First-principles data

Sr5Ir6O18 (space group #204) was studied in r2SCAN, harmonic, where its lowest zone-centre optical mode frequency calculated with r2SCAN (negative if imaginary) equals -82 cm⁻¹, its ω_max(Γ) (r2SCAN, no LO-TO splitting) equals 692 cm⁻¹, its lowest phonon frequency at cell-doubling wave vectors from r2SCAN (negative values denote imaginary modes) equals -79 cm⁻¹, its largest imaginary phonon frequency (r2SCAN, given as negative, 0 if none) equals -82 cm⁻¹ and its maximum phonon energy ħω_max (r²SCAN) equals 692 cm⁻¹.

Within r²SCAN, Sc6OsTe2 (space group #189) is found to have a magnetic moment of 0.00 μ_B/atom.